Simulation summary

Formula	Symmetry	System	Functional	Density of electronic states g(E) within roughly 0.4 eV on either side of the Fermi level [states/eV per atom]
HfZrCN	P3m1, no. 156	neutral Zr vacancy (next to 3 C and 3 N), 32-site supercell	OFR2	0.311
TaWSi	Pnma, no. 62	Ta-site Nb, 1 out of 8	LDA	0.608